Calculated properties

OsAl in Pm-3m, No. 221, dissolved Sc, chemical potentials bounded by the elemental phases or spontaneous vacancy formation, competing compounds not considered | r²SCAN (remark: this method missed its lab check; this route is in doubt) | equilibrium activation energy of diffusion by Os vacancies, from its most stable site (Os-rich): 4.89 eV | equilibrium activation energy of diffusion by Al vacancies, from its most stable site (Os-rich): 6.19 eV | equilibrium activation energy of diffusion by Os vacancies, from its most stable site (Al-rich): 3.22 eV | equilibrium activation energy of diffusion by Al vacancies, from its most stable site (Al-rich): 8.06 eV